DFT results

| Compound | Symmetry | System | Method | Remark | Result |
|---|---|---|---|---|---|
| Si(111), with one OH on each top Si atom | - | surface O atom (bonded to H and Si, and to Mo of the adsorbate; 0.1 Å below the adsorbate-free surface's top heavy atom; one of 2 alike) beside reacted MoO2Cl2 (split into Cl2MoO (on O) and O (on Si)), coverage 0.87 per nm² | r2SCAN+rVV10 | an idealized termination; other products may be lower | bond length d(O-H) 0.97 angstrom; bond length d(O-Si) 1.70 angstrom; O–Mo(ads) bond length 2.39 angstrom |
| the reaction (CH3)3CNH2* → (CH3)3CNH* + H* on Mo(110) precovered with 1.7 PhEt per nm² | - | 1.75 nm² cell, PhEt: ethylbenzene | optB88-vdW//rev-vdW-DF2 | the same calculation in rev-vdW-DF2 missed its lab check on clean surfaces' barriers; the barrier may be too high, as the path starts above the reactants' lowest state; the layer rearranges into a higher form than its reference, and a lower one may exist; the search may have missed a lower arrangement of the layer; any barrier to entering the layer is left out | TS energy vs. gas-phase reactant -0.26 eV |
| fluorinated α-Al$_2$O$_3$ (0001) surface with an F coverage of 10.2 nm⁻² | - | ligand transfer F* + SiCl(CH3)3 → Cl* + SiF(CH3)3, which hands Cl to a top Al atom (originally bonded to 2 O and 2 F), 1.37 nm² slab cell | HSE06-D3(BJ)//r2SCAN+rVV10 | r2SCAN+rVV10 missed its lab check on barriers; the starting site has a lower form | activation energy E$_a$, referenced to the adsorbed state 0.51 eV; E$_{TS}$ relative to the separated reactants -0.36 eV; E$_a$,rev (from the adsorbed products) 0.74 eV |
| cyclopentadiene on the Rh(100) surface | - | - | rev-vdW-DF2 | - | minimum adsorbate–surface C–Rh distance 2.12 angstrom; minimum adsorbate–surface H–Rh distance 1.89 angstrom; longest C–C bond in the adsorbed species 1.52 angstrom; intramolecular C–H bond length of the adsorbed species 1.15 angstrom |
| low-cristobalite SiO$_2$(101) (single-silanol coverage: 4.9 nm⁻²) | - | band of the bend of OH bonded to Hf and Si (one mode per cell) at the reacting site before the step O-HfCl3* + H2 → O-HfHCl2* + HCl (earlier: HfCl4 binds at O-H and loses Cl as HCl), 1.6 nm² per periodic cell | r2SCAN+rVV10 | not checked against measurements | infrared intensity per cell for polarization perpendicular to the surface 120 km/mol |
| Al diffusion along the Σ13 (31-40)[0001] symmetric tilt grain boundary in hcp Ru | - | - | RPBE | the same calculation in r2SCAN missed its lab check | segregation energy from the Ru lattice interior, most stable bulk site as reference (negative = stable segregation) -0.69 eV |
| fluorinated m-HfO$_2$($\bar{1}$11) (18.3 F nm⁻²) after 4.6 nm⁻² O → 2 F exchanges | - | one impact of a neutral 50 eV Ar atom, normal incidence, aim point 0.1 Å from the highest-lying Hf, line–atom distances 1.35 Å (F, 1.2 Å above top) and 1.67 Å (F, 1.0 Å above top), 0 K slab | r2SCAN molecular dynamics | one trajectory, not a mean | kinetic energy of the retained atoms at the end of the 324 fs run 10.68 eV; final potential energy gain after 324 fs 15.08 eV; E$_{diss}$ (damping into the surrounding solid, end of the 324 fs run) 7.49 eV |
| hexagonal hafnium diboride | #191 | N trapped at a vacancy of Hf | RPBE on rescaled r2SCAN geometries | not checked against measurements | log10 of the vacancy-to-host-atom ratio at which half of the nitrogen is trapped at 100 °C -15.7; log10 of the vacancy-to-host-atom ratio at which half of the nitrogen is trapped at 400 °C -9.1; log10 of the vacancy-to-host-atom ratio at which half of the nitrogen is trapped at 800 °C -6.0 |
| amorphous indium-zinc oxide (1:2 In:Zn) | - | Zn atom (bonded to 4 O; 3.19 Å from the defect) at interstitial H (charge -1; as H on metal; nearest metals Zn at 1.8 Å, In at 1.9 Å, In at 2.3 Å, Zn at 2.8 Å and Zn at 3.2 Å) | DFT-r2SCAN | such values missed their lab check; a learned potential made the glass; usually not the lowest form at this charge; includes a lasting rearrangement of the glass | ⁶⁷Zn quadrupolar coupling constant C_Q 18.5 MHz; quadrupolar asymmetry 0.32 |
| In-Ga-Zn oxide (amorphous, 5:1:6 metal atomic ratio) | - | O atom (bonded to 3 In; 2.65 Å from the defect) at an O vacancy holding one H (charge -1; as H on metal; the missing O was bonded to 3 In and 1 Ga; nearest metals In at 2.2 Å, In at 2.6 Å, Ga at 2.7 Å, In at 2.8 Å and In at 3.3 Å) | DFT-r2SCAN | not checked against measurements; a learned potential made the glass; it may ionize in a larger cell; metals trap two of the electrons, and in HSE06 such forms are almost never as stable as charge +1; without the cell's charged background, about 0.2 eV higher per unit of positive charge; with the core hole its sign may differ | initial-state chemical shift of the O 1s binding energy from its mean in the defect-free film -0.66 eV; initial-state O 1s core-level binding energy shift relative to the same atom in the defect-free structure -0.01 eV |
| bare a-InGaZnO$_4$ surface | - | F atom (bonded to 2 Zn of the surface) of reacted ClF3 (split into ClF2 (on In and O) and F (on Zn)), coverage 0.86 × 10¹⁴ cm⁻² | HSE06 ΔSCF on r2SCAN+rVV10 geometries | not checked against measurements; one small patch, and a learned potential made the glass; other products may be lower | ΔBE F 1s vs. gaseous ClF$_3$ reference averaged over 3 F atoms bonded to Cl -3.36 eV |
| cubic platinum dialuminide | #225 | Cl in an interstitial position (Cl$_{i}$), ground-state site, Cl displaces host Pt from its site, 8-fold Al coordination, ejected Pt off the lattice, Cl from gaseous Cl$_2$ | DFT-r2SCAN | not checked against measurements; the lowest interstitial has a host atom off its site, which may take a high barrier to reach; in the undisturbed crystal it would dissolve less, bind to vacancies much more strongly and perhaps move faster | heat of solution without zero-point correction 0.40 eV; zero-point-corrected energy of solution ΔE$_{sol}$ 0.40 eV |
| cubic yttrium(III) oxide | #206 | Ca–N complex (CaY–NO), charge -1, spin 1/2, on the Y site with 6 O at a mean 2.28 Å, about C1 symmetry, nucleus: Y with 1 N at 2.27 Å and 5 O at 2.27 to 2.33 Å, 2.27 Å from the atom with the most spin | r2SCAN on HSE06 geometries | the isotropic part lacks core polarization | ⁸⁹Y isotropic hyperfine coupling constant 9.79 MHz; anisotropic ⁸⁹Y hyperfine parameter b (A∥ = a + 2b) -0.30 MHz |
| bare Al(111) | - | ordered monolayer of the thiol C18H38S (R-SH → RS* + ½ H2, R = octadecyl), 4.15 molecules per nm², 2 per cell | optB88-vdW on rev-vdW-DF2 geometries | not checked against measurements; noisy by about 0.05 eV | WF of the uncoated surface 4.21 eV |
| MoI$_4$* → MoI$_3$* + I* on the Si-terminated Mo$_3$Si(110) surface with 3.7 N(CH$_3$)$_2$/nm² preadsorbed | - | slab cell with a surface area of 1.35 nm² | harmonic transition-state theory on RPBE//rev-vdW-DF2 | the layer rearranges into a higher form than its reference, and a lower one may exist; the barrier may be too high, as the path starts above the reactants' lowest state; the search may have missed a lower arrangement of the layer; may be too fast, as any rise to the separated fragments isn't counted; the reactant is unbound in this method, so this means little | log10 of the forward rate coefficient in s⁻¹ at 200 °C -1.2; log10 of the forward rate coefficient in s⁻¹ at 300 °C 1.2; log10 of the forward rate coefficient in s⁻¹ at 400 °C 2.9 |
| isolated Ru adatom at the B-type step (triangular microfacet) on Os(0001) | - | - | DFT-PBEsol | the same calculation in r2SCAN+rVV10 missed its lab check on metal adatoms; functionals disagree on its spin | adsorption energy at the base of the step, with respect to an isolated atom (negative means binding) -7.107 eV |
| gas-phase formation of In(NH$_2$)$_2$Cl and HCl from In(NH$_2$)Cl$_2$ and NH$_3$ by protonolysis | - | - | collision-limit rate theory on PBE0-D3(BJ)//ωB97X-D3(BJ) | the same calculation in ωB97M-V missed its lab check on rates; no saddle was found, and the real rate may be far lower | upper bound on log10(k$_∞$/cm³ molecule⁻¹ s⁻¹) at 100 °C -23.5; upper bound on log10(k$_∞$/cm³ molecule⁻¹ s⁻¹) at 200 °C -20.4; upper bound on log10(k$_∞$/cm³ molecule⁻¹ s⁻¹) at 300 °C -18.4; upper bound on log10(k$_∞$/cm³ molecule⁻¹ s⁻¹) at 400 °C -16.9 |
| gas-phase Ir(hfac)(CO)$_2$ + HI oxidative addition yielding IrH(hfac)I(CO)$_2$ | - | hfac: hexafluoroacetylacetonate | ωB97X-D3(BJ) | the path may end in a higher isomer of the product | separation in the product of the iodine and hydrogen atoms whose bond was cleaved 4.30 angstrom; Mayer bond order of the broken I-H bond in the product 0.14; r_Ir–I (new bond, product geometry) 2.70 angstrom; MBO(Ir–I) for the new bond in the product 0.62; r_Ir–H (new bond, product geometry) 1.60 angstrom; MBO(Ir–H) for the new bond in the product 0.78 |
| regular Al-Sn bond near the interface of amorphous Al$_2$O$_3$ on SnO(001) | - | 0.7 Å into the SnO from interface 1, total charge 0, reaction: Al-Sn + NH3 → Al-NH2 + H-Sn | r2SCAN+rVV10 | one path at one site in one model; may include a change elsewhere in the stack; not checked against measurements | relative energy of the initial state (zero: separated neutral site and NH$_3$ gas molecule) -0.56 eV; TS energy referenced to the separated reactants, neutral site and gas-phase NH$_3$ 2.27 eV; energy of the reaction-path end point relative to the neutral site and NH$_3$ at infinite separation 0.63 eV |
| β-trisilicon tetranitride | #176 | C–Ti complex (CSi–TiSi), ground-state configuration in each charge state | DFT-HSE06 | the supercell may bias an open shell's anisotropy; not checked against measurements | lowest principal value of the defect elastic dipole, q = -1, Fermi energy at the valence-band maximum (expansion positive) -3.6 eV; middle eigenvalue of the elastic dipole tensor, charge state -1, E$_F$ at the valence band maximum (positive for lattice expansion) -2.0 eV; largest principal value of the elastic dipole tensor in charge state -1 with the Fermi level at the VBM (positive for lattice expansion) 16.9 eV |
| an N dangling bond (backed by two Ga and one Al) with added F near the interface of Si3N4 on the polar faces of Al0.25Ga0.75N | - | 1.1 Å into the Al0.25Ga0.75N from interface 2, the N face, (000-1), of Al0.25Ga0.75N against Si3N4 | DFT-r2SCAN | one site in one model; the site was built around H, so may be tight; a lower structure may be missing; the passivant doesn't stay bonded at the defect; the defect moves or rebonds away from this site; its depth differs with its charge; not checked against measurements | passivation energy referenced to molecular F$_2$ (negative = exothermic, E$_F$ at mid-gap of Al$_{0.25}$Ga$_{0.75}$N) -2.48 eV; defect passivation reaction energy from HF evolving 1/2 H$_2$, exothermic negative, E$_F$ at midgap of Al$_{0.25}$Ga$_{0.75}$N 0.34 eV |
| amorphous indium-gallium oxide (3:1 In:Ga) | - | In atom (bonded to 6 O at 2.09 to 2.22 Å), quenched, defect-free, sample ID 7 | r2SCAN with semicore states | such values missed their lab check, which had only other elements; a learned potential made the glass | ¹¹⁵In NMR quadrupolar coupling parameter C_Q 178 MHz |
| a bilayer of WSiGeN4 (N-Si-N-W-N-Ge-N from the bottom) on MoSi2N4 in AbBcBbA AbBcBbA stacking | - | sites lettered from the bottom, anions in capitals, strained to a common lattice | DFT (LDA) | not checked against measurements | relative energy with respect to AbBcBbA BcCaCcB stacking 44.29 meV per unit cell; spacing of the atomic planes bounding the van der Waals gap 3.643 angstrom; dipole potential step (upper vacuum relative to lower vacuum) -542.5 mV |
| bare (111)-oriented Ir | - | band of the antisymmetric Mo-F stretch of F bonded to Mo (the lower in wavenumber of 2 such; one mode per cell) at the reacting site after the step MoF6 → MoF5* + F*, 1.0 nm² per periodic cell | r2SCAN+rVV10 | such values missed their lab check in r2SCAN+rVV10; the product may have lower forms | harmonic frequency 643 cm⁻¹ |
| monoclinic zirconium oxide | - | Cl–Y complex (ClO–YZr), charge +1, spin 1/2, on the O site with 3 Zr at a mean 2.09 Å, about C1 symmetry, nucleus: Zr with 6 O at 2.02 to 2.30 Å and 1 Cl at 2.47 Å, 2.3 Å from the atom with the most spin | PBEsol on HSE06 geometries | this charge is never the stable one | ⁹¹Zr quadrupole coupling constant C$_Q$ 49.1 MHz; atomic spin population (Voronoi partitioning) -0.006 electrons |
| HfZrO4 | P-1 | Sc on Hf's site, an ordered alloy | DFT-HSE06 | this charge state isn't settled | closest scandium–oxygen distance, charge state +3 2.04 angstrom; Δr(Sc) from the lattice site, q = +3 0.33 angstrom; closest scandium–oxygen distance, charge state +2 2.05 angstrom; Δr(Sc) from the lattice site, q = +2 0.34 angstrom |
| amorphous gallium-zinc oxide (2:1 Ga:Zn) | - | O atom (bonded to 2 Ga and 1 Zn; 2.83 Å from the defect) at an O vacancy holding one H (charge +1; as H on metal; the missing O was bonded to 2 Ga and 1 Zn; nearest metals Ga at 1.6 Å, Zn at 2.4 Å, Ga at 2.4 Å, Ga at 3.1 Å and Ga at 3.1 Å) | HSE06 on r2SCAN geometries | such values missed their lab check; a learned potential made the glass | ¹⁷O quadrupolar coupling constant C_Q 6.04 MHz |
| •C≡Si3 defect near the interface of SiO$_2$ on polar-face 4H-SiC in model 3 | - | 0.8 Å into the 4H-SiC from interface 2, the C face, (000-1), of 4H-SiC against SiO2, total charge 0, reaction: C-H → bare C + H on a nearby anion | DFT-HSE06 | one path at one site in one model; the end is hardly a minimum; this method missed its lab check | back-reaction barrier, E$_b$,rev 0.03 eV; reaction energy 2.96 eV |
| intermediate in the homogeneous gas-phase conversion of Pt(CH$_3$O)F$_5$ and CH$_3$OH into Pt(CH$_3$O)$_2$F$_4$ and HF via protolysis | - | triplet, whose only reacting bonds are the old Pt-F and the new H-F | ωB97X-D3(BJ) | - | r(H–F) for the bond made in the reaction 0.99 angstrom; Mayer bond order of the H–F bond formed in the reaction 0.79 |
| cubic zinc(II) sulfide | - | S-on-Zn antisite (SZn), total spin moment of 0 μB in the 0 charge state and 1 μB in the -1 charge state | HISS | a lower electronic state was found; such values missed their lab check | reorganisation energy λ for q = 0, starting at the q = -1 equilibrium geometry 1.15 eV; Huang–Rhys factor in charge state 0, starting from the geometry of charge state -1 53; ħω_eff, charge state q = 0, along the 0/-1 configuration coordinate 21 meV; reorganisation energy λ for q = -1, starting at the q = 0 equilibrium geometry 1.51 eV; Huang–Rhys factor in charge state -1, starting from the geometry of charge state 0 88; ħω_eff, charge state q = -1, along the 0/-1 configuration coordinate 17 meV |
| cubic copper | #225 | adsorbed atomic Br on the (100) surface, unreconstructed, with the step along [011], on the vicinal (9 -1 1) surface with terraces 11.4 Å wide, one Br per 7.6 Å of step, with Br at the step, bonded to 2 Cu of the terrace, 2 Cu of the step's foot and 1 Cu of the step's edge | DFT-PBEsol | - | height relative to the unrelaxed step edge 0.16 angstrom; lateral offset from the unrelaxed step edge toward the lower terrace 2.84 angstrom; nearest Br–Cu separation 2.51 angstrom |
| hexagonal gallium(III) nitride | - | Be–P complex (BeGa–PN), charge +1, C1 symmetry, local vibrational mode: the 2nd highest of 8 | PBEsol at r2SCAN's lattice | - | harmonic vibrational frequency 786 cm⁻¹ |